- an α-In2Se3-type monolayer of In2S3, in a form with sixfold metals and the middle anion moved towards a lower metal, on the polar form's lattice: PBEsol (remark: not checked against measurements) relative energy with respect to the polar structure -27.18 meV per 5-atom cell
- In₂Se₃ monolayer (α-In₂Se₃ type), at -4% biaxial strain, in a form with sixfold metals and the middle anion centred (AbCaB), on the polar form's lattice: LDA (remark: not checked against measurements) relative energy with respect to the polar structure -96.74 meV per 5-atom cell
- 1L-Ga₂S₃ (α-In₂Se₃ type), lowest form kept from a search in a 1×1 cell, on the polar form's lattice, space group P3m1: r²SCAN+rVV10 (remark: not checked against measurements; only roughly relaxed, and may have returned to the polar or another known form) relative energy with respect to the polar structure 0 meV per 5-atom cell, magnitude of the electrostatic potential step across it 1.590 V, thickness between the outermost atomic planes 5.91 Å